1. Pd7Al3(110) slab in C2/m, 7.7-Å-thick slab: HSE06 density of states within about 0.2 eV of the Fermi level 0.240 states/eV per atom
2. K2CdGeSe4, (100) slab, approximately 8 Å thick, indexed in the ordered unit cell, with S on the outermost Se sites: r2SCAN ionization potential 5.8 eV
3. Sn2Se3 (tin sesquiselenide) in R-3m, neutral Sn self-interstitial, 35-atom host supercell: GAM density of states within about 0.4 eV of the Fermi level 0.451 states/eV per atom
4. MgHgZnS3(010) slab in Imm2, 4.0-Å-thick slab: PBEsol electron affinity 3.9 eV
5. Zr2Rh25 in R-3m, dopants on mutually distant sites: GFN1-xTB (tight binding) interaction energy of the pair (negative for attraction) -0.181 eV
6. K3CrH6(110) slab in Fm-3m, 11.9-Å-thick slab: PBEsol largest spin moment on one atom 2.233 μB
7. TiF2 (titanium(II) fluoride) in Fm-3m: HSE06 largest spin moment on one atom 1.780 μB
8. NiVO4 in C2/c: EV93 calculated band gap 0.3 eV
9. Pd7In3 in C2/m, neutral Pd vacancy (site 2 of 4), 30-atom host supercell: HSE06 density of states within about 0.4 eV of the Fermi level 0.243 states/eV per atom
10. CsAuF6 in R-3, (11-20) surface, 8.0 Å film: optB88-vdW ionization potential 8.9 eV
11. Ga3Al3PAs5 in Pmm2, neutral Ga vacancy (next to 3 As and 1 P), 24-atom host supercell: r2SCAN calculated widest gap near the Fermi level 1.155 eV, calculated gap between filled and empty levels 0.000 eV
12. Mn4GaAl5 in C2/m: r2SCAN+rVV10 formation energy -0.2 eV per atom
13. ZnGa4As4S in R3m: MACE-MPA-0 (machine-learned potential) formation energy -0.4 eV per atom
14. Ga15Al9Se12PS11 in P31m: r2SCAN+D3(BJ) (remark: doubtful) largest spin moment on one atom 0.033 μB
15. RhAl3(11-20) slab in P63/mmc, 8.5-Å-thick slab: HSE06 density of states within about 0.2 eV of the Fermi level 0.227 states/eV per atom
16. AsS2, neutral As-on-S antisite (next to 1 S) in a sheet, 30-atom host supercell: PBEsol (remark: doubtful) work function 5.4 eV